Computed values

| Crystal | Case | Functional | Remark | Initial-state ΔBE(Ga 1s) vs. the Ga mean in the defect-free film [eV] |
|---|---|---|---|---|
| underdense amorphous InGaZnO₄ of density 5.24 g/cm³ | Ga atom (neighbours O at 1.81, 1.82, 1.90 and 1.90 Å; nearest metal Ga at 2.98 Å), no defects, quench #5 | r2SCAN meta-GGA | not checked against measurements; a learned potential made the glass | 0.03 |